{"compound": "(110) tetragonal La2Sb surface", "space_group": "I4/mmm", "method": "r²SCAN", "E_surf [J/m^2]": 0.81}
{"compound": "(010) orthorhombic Ti3WMo2B4 surface", "space_group": "Amm2", "method": "r²SCAN", "E_surf [J/m^2]": 3.31}
{"compound": "(10-1) monoclinic RbV3O8 surface", "space_group": "P2_1/m", "method": "r²SCAN", "E_surf [J/m^2]": 0.33}
{"compound": "Ga4SnS4", "space_group": "Pa-3", "system": "(110) surface", "method": "r²SCAN", "E_surf [J/m^2]": 0.70}
{"compound": "(001) orthorhombic ZrFe3Ge2 surface", "space_group": "Pmmn", "method": "r²SCAN", "E_surf [J/m^2]": 1.95}
{"compound": "Th2C", "space_group": "Fd-3m", "system": "(311) surface", "method": "r²SCAN", "E_surf [J/m^2]": 1.13}
{"compound": "(111) orthorhombic La2AuSi3 surface", "space_group": "Fmmm", "method": "r²SCAN", "E_surf [J/m^2]": 1.01}
{"compound": "(11-1) monoclinic ordered Mg0.75Zn0.25O surface", "space_group": "Cm", "method": "r²SCAN", "E_surf [J/m^2]": 1.40}
{"compound": "(101) orthorhombic Y2GeAs surface", "space_group": "Cmcm", "method": "r²SCAN", "E_surf [J/m^2]": 0.85}
{"compound": "(010) orthorhombic Mg2CdZnS4 surface", "space_group": "Pmn2_1", "method": "r2SCAN+rVV10", "E_surf [J/m^2]": 0.58}
{"compound": "(0001) rhombohedral Ac2CI2 surface", "space_group": "R-3m", "method": "r2SCAN+rVV10", "E_surf [J/m^2]": 0.11}
{"compound": "Hf5NiSb3", "space_group": "P63/mcm", "system": "(21-30) surface, no spin", "method": "r2SCAN+rVV10", "E_surf [J/m^2]": 1.58}
{"compound": "HfWO4", "space_group": "P2/c", "system": "(110) surface", "method": "r²SCAN", "E_surf [J/m^2]": 0.54}
{"compound": "(10-11) trigonal Sc2MoO6 surface", "space_group": "P321", "method": "r²SCAN", "E_surf [J/m^2]": 0.98}
{"compound": "(1-10) triclinic Y16Mo15SbO48 surface", "space_group": "P-1", "method": "r2SCAN+U", "E_surf [J/m^2]": 1.49}
{"compound": "DyPdCu4", "space_group": "F-43m", "system": "(311) surface", "method": "r²SCAN", "E_surf [J/m^2]": 1.58}
{"compound": "(10-10) hexagonal Sc5Pt3 surface", "space_group": "P6_3/mcm", "method": "r²SCAN", "E_surf [J/m^2]": 1.40}
{"compound": "(211) chalcopyrite cadmium germanium arsenide surface", "method": "r2SCAN+rVV10", "E_surf [J/m^2]": 0.78}
{"compound": "(10-17) rhombohedral Ta5Mo4Fe surface", "space_group": "R-3m", "method": "r²SCAN", "E_surf [J/m^2]": 3.01}
{"compound": "(101) tetragonal CuHg2GaSe4 surface", "space_group": "I-4", "method": "r2SCAN+rVV10", "E_surf [J/m^2]": 0.51}
{"compound": "(102) orthorhombic BaSn2S5 surface", "space_group": "Pccn", "method": "r²SCAN", "E_surf [J/m^2]": 0.33}
{"compound": "Mg4ZnSe5", "space_group": "Cmc21", "system": "(100) surface", "method": "r²SCAN", "E_surf [J/m^2]": 0.43}
{"compound": "(110) tetragonal CaTlBi2 surface", "space_group": "P4/mmm", "method": "r2SCAN+rVV10", "E_surf [J/m^2]": 0.55}
{"compound": "(011) orthorhombic Bi16Mg7ScO48 surface", "space_group": "Fmmm", "method": "r²SCAN", "E_surf [J/m^2]": 1.22}